Simulation summary

According to transition-state theory on rev-vdW-DF2//r2SCAN+rVV10, the reaction O-[C6H15Si]* + MoCl5 → O-MoCl4* + [C6H15Si]Cl at a full inhibitor layer of butyl(dimethylamino)dimethylsilane (bound by SiMe2(nBu)(NMe2) + H* → SiC6H15* + C2H7N; 2.1 per nm²) on a-SiO2 slab with 4.1 surface OH per nm² (lateral cell area 1.45 nm², under 10 Pa of gas) (remark: not checked against measurements; an unconfirmed saddle; one patch of a glass that a learned potential made; the separated products may be too high; the slab has a lower form; with estimated vibrations) has a log10 of the net rate per site in s⁻¹, ignoring competing reactions (250 °C) of -18.3, a log10 of the net rate per site in s⁻¹, ignoring competing reactions (400 °C) of -14.3 and a log10 of the net rate per site in s⁻¹, ignoring competing reactions (550 °C) of -11.8.